Simulation summary

1. Mg$_{2}$Cr$_{3}$SbS$_{8}$ [R-3m]: hybrid DFT (HSE06) theoretical band gap 1.08 eV
2. BaMg(SeO$_{3}$)$_{2}$ [P2$_{1}$/c]: r2SCAN+rVV10 bulk modulus 36 GPa
3. Cu3Ge [Pm-3m], (111) surface: DFT (r2SCAN) adsorption energy of F by r2SCAN -0.313 eV
4. TiNb$_{2}$C(001) slab [C2/m]: RPBE (remark: on the Ti side of (001), with the saddle 2.89 eV below the gas) barrier to splitting gaseous N2 in RPBE 0.00 eV